Fr3CsBr4I4 (#38)
functional: DFT (r2SCAN)
electron effective mass: 0.91 m_e

Na2ThP2 (#164)
functional: LDA (VWN)
electron effective mass: 0.60 m_e

K2ZrBr5I (#107)
functional: TASK
remark: doubtful
electron effective mass: 2.37 m_e

In2Ga4AlN7 (#44)
functional: DFT (r2SCAN)
electron effective mass: 0.16 m_e

Cd2HgZn3S6 (#156)
functional: OFR2
electron effective mass: 0.13 m_e

zinc-blende CdTe (#216)
functional: SCAN
electron effective mass: 0.08 m_e
experiment: electron mass = 0.11 m_e (298 K)

K3Ca2F7 (#139)
functional: r²SCAN+D3(BJ)-ATM
electron effective mass: 0.59 m_e

Hf3S4Se2 (#8)
functional: optB88-vdW
remark: doubtful
electron effective mass: 0.56 m_e